{"formula": "Cs2SeBr2F4", "sg": "I4/mmm, No. 139", "xc": "r²SCAN+rVV10", "theoretical E_gap [eV]": 1.83}
{"formula": "LaZn3As3", "sg": "P63/mmc, No. 194", "xc": "HSE06", "theoretical E_gap [eV]": 0.56}
{"formula": "Ti5MoFe4", "sg": "P4/mmm, No. 123", "xc": "r2SCAN", "theoretical E_gap [eV]": 0.00}
{"formula": "Ba2Pt2Ag", "sg": "Immm", "xc": "r2SCAN", "theoretical E_gap [eV]": 0.00}
{"formula": "Cu2MgMn4(PO4)6", "sg": "C2, No. 5", "xc": "r²SCAN+U", "theoretical E_gap [eV]": 1.19}
{"formula": "KZnP", "sg": "P-6m2, No. 187", "xc": "HSE06", "theoretical E_gap [eV]": 1.65}
{"formula": "GdI2Br", "sg": "C2/m", "xc": "HSE06", "theoretical E_gap [eV]": 3.64}
{"formula": "thallous thiocarbonate (Tl2CS3)", "sg": "C2/c, No. 15", "xc": "HSE06", "theoretical E_gap [eV]": 2.14}
{"formula": "Mg2MnAsO6", "sg": "P1, No. 1", "xc": "HSE06", "theoretical E_gap [eV]": 2.81}
{"formula": "Co3Ga2Ge", "sg": "Cmmm, No. 65", "xc": "r2SCAN", "theoretical E_gap [eV]": 0.00}
{"formula": "LiGaCr4Se8", "sg": "F-43m, No. 216", "xc": "HSE06", "theoretical E_gap [eV]": 0.69}
{"formula": "(NH4)2SnF6", "sg": "P-3m1, No. 164", "xc": "HSE06", "theoretical E_gap [eV]": 7.85}
{"formula": "Pb3Cu3(PO4)4", "sg": "C2/c, No. 15", "xc": "HSE06", "theoretical E_gap [eV]": 3.62}
{"formula": "Zr6AuTe2", "sg": "P-62m, No. 189", "xc": "r2SCAN", "theoretical E_gap [eV]": 0.00}
{"formula": "GdCoSnH2", "sg": "P63/mmc, No. 194", "xc": "r2SCAN", "theoretical E_gap [eV]": 0.00}
{"formula": "AlNbVO6", "sg": "P42nm, No. 102", "xc": "HSE06", "theoretical E_gap [eV]": 3.01}
{"formula": "C8H15NO2", "sg": "P-1", "xc": "HSE06", "theoretical E_gap [eV]": 6.75}
{"formula": "Bi2MnRhO8", "sg": "Cmmm, No. 65", "xc": "HSE06", "theoretical E_gap [eV]": 0.00}
{"formula": "AgAuCl6", "sg": "C2/m, No. 12", "xc": "HSE06", "theoretical E_gap [eV]": 1.79}
{"formula": "C14H16AlNS2", "sg": "P-1, No. 2", "xc": "HSE06", "theoretical E_gap [eV]": 3.45}
{"formula": "Na2RuOsO6", "sg": "P21/c, No. 14", "xc": "HSE06", "theoretical E_gap [eV]": 0.87}
{"formula": "Sr3Ti2NbO9", "sg": "P-3m1, No. 164", "xc": "HSE06", "theoretical E_gap [eV]": 0.00}
{"formula": "Ba3Pd2As2", "sg": "Immm", "xc": "HSE06", "theoretical E_gap [eV]": 0.00}
{"formula": "CaAl2SiN4", "sg": "Pmn21, No. 31", "xc": "HSE06", "theoretical E_gap [eV]": 4.54}
{"formula": "Mn3V(PO4)6", "sg": "R3, No. 146", "xc": "HSE06", "theoretical E_gap [eV]": 0.19}
{"formula": "C16H12ClFO2S", "sg": "P-1, No. 2", "xc": "r²SCAN+rVV10", "theoretical E_gap [eV]": 2.94}
{"formula": "NbWSe5", "sg": "P21/m, No. 11", "xc": "HSE06", "theoretical E_gap [eV]": 0.00}
{"formula": "Y2CoAu", "sg": "Amm2", "xc": "r2SCAN", "theoretical E_gap [eV]": 0.00}
{"formula": "ordered AlSb0.75As0.25", "sg": "P-43m, No. 215", "xc": "GW (G0W0@r²SCAN)", "theoretical E_gap [eV]": 1.70}
{"formula": "LaGdCu2O4", "sg": "P-3m1, No. 164", "xc": "HSE06", "theoretical E_gap [eV]": 3.86}
{"formula": "MgHF3", "sg": "P21/m", "xc": "HSE06", "theoretical E_gap [eV]": 9.57}
{"formula": "Ga8O5(BO4)(BO3)3", "sg": "Cm, No. 8", "lab value": "Ga8O5(BO4)(BO3)3 (C2/m): band gap 4.46 eV (powder, hydrothermal synthesis)", "xc": "HSE06", "theoretical E_gap [eV]": 4.82}